First-principles data

Within r2SCAN+rVV10, a neutral Ge atom on Ga's site in clean GaAs(110) surface (in-plane supercell area 1.35 nm²) is found to have an average distance from the germanium atom in the uppermost atomic layer to the host atoms bonded to it of 2.46 Å, a bond length averaged over all bonds from a second-atomic-layer Ge atom to the host lattice of 2.46 Å, a mean Ge–host bond length with Ge two atomic layers below the topmost layer of 2.48 Å, a mean host–Ge bond length, layer 4 of 2.46 Å and a d_avg of the Ge–host bonds with Ge in atomic layer 6 of 2.52 Å.